First-principles data

| compound | system | method | remark | N↑ − N↓ in the atom's Voronoi cell [electrons] |
|---|---|---|---|---|
| diamond cubic silicon | Au on a lattice site complexed with a H interstitial defect (Au_Si–H_i), charge 0, spin 1, about Cs symmetry, nucleus: Si with 3 Si at 2.33 to 2.35 Å and 1 Au at 2.48 Å, 2.48 Å from the atom with the most spin, mean of 2 alike | DD-PBE0 on HSE06 geometries | the ground state is unsure | 0.256 |